r²SCAN with a full core hole gives an O atom (neighbours Ga at 1.78 Å (which has 4 O), Ga at 1.79 Å (5 O); 2.93 Å from the defect) at an O vacancy (charge 0; the missing O was bonded to 3 Ga; nearest metals Ga at 1.4 Å, Ga at 1.5 Å, Ga at 2.1 Å, Ga at 3.2 Å and Ga at 3.3 Å) in amorphous gallium-zinc oxide (5:1 Ga:Zn) (1 eV broadening, energies calibrated against the measured ZnO peak) (remark: such values missed their lab check; a learned potential made the glass) an O K-edge absorption onset at a cross section of 0.25 Mb of 531.52 eV, an O K-edge absorption centroid position in the 528–548 eV window of 538.72 eV, an O K-edge XAS peak position (1st of 3 peaks) of 533.6 eV, an O K-edge NEXAFS peak energy (2nd peak out of 3) of 537.9 eV and an energy of the 3rd of 3 peaks in the O K-edge XAS spectrum of 545.0 eV.